{"compound": "cubic diamond (C)", "system": "substitutional S next to substitutional Mg, charge +1, spin 1/2, about C3v symmetry, nucleus: S with 3 C at 1.75 Å and 1 Mg at 2.16 Å, part of the defect, 2.52 Å from the atom with the most spin", "method": "r2SCAN on HSE06 geometries", "C_Q(³³S) [MHz]": 19.7, "Voronoi spin population of the atom [electrons]": 0.098}